Calculated properties

Q: What does transition-state theory on HSE06-D3(BJ)//r2SCAN+rVV10 with a ωB97M-V cluster correction give for the reaction O-WCl4* + SiH4 → O-WHCl3* + SiH3Cl (ligand swap with a co-reactant; following O-H* + WCl5 → O-WCl4* + HCl; the grafted W is bonded to one O and one OH of the surface) on α-cristobalite SiO2(101) surface with a single-silanol density of 4.9 nm⁻² (surface cell area 1.63 nm²) (remark: not checked against measurements)?
A: The log10 of the number of barrier crossings per second per free site from the gas at 1 Torr, 100 °C is -4.5, the log10 of the number of barrier crossings per second per free site from the gas at 1 Torr, 200 °C is -2.8, the log10 of the number of barrier crossings per second per free site from the gas at 1 Torr, 300 °C is -1.7, the log10 of the number of barrier crossings per second per free site from the gas at 1 Torr, 400 °C is -0.9, the log10 k (s⁻¹) for barrier crossing from the adsorbed state, 100 °C is 0.5 and the log10 k (s⁻¹) for barrier crossing from the adsorbed state, 200 °C is 3.0.

Task: estimate the transition-state theory on RPBE//r2SCAN+rVV10 result for the etch step CHF3(g) → CHF2 (on 1 Si) + F (on 1 Si) (CHF3 breaking its C-F bond) on dimer-reconstructed clean (100) surface of silicon, p(2×2) with buckled dimers (surface unit cell of 1.18 nm²) (remark: not checked against measurements).
Answer: common logarithm of the reaction frequency per free site in s⁻¹ at 25 °C, gas supplied at 1 Torr -13.7, common logarithm of the reaction frequency per free site in s⁻¹ at 250 °C, gas supplied at 1 Torr -7.0 and common logarithm of the reaction frequency per free site in s⁻¹ at 600 °C, gas supplied at 1 Torr -3.2